{"compound": "MoNb4CN4", "space_group": "#156", "method": "HISS", "computed band gap Eg [eV]": 0.0}
{"compound": "SrH2SnO2BrCl", "space_group": "#8", "method": "MACE-MPA-0 (machine-learned potential)", "min. optical phonon freq. at Γ (imag. as negative) [cm-1]": 57.26}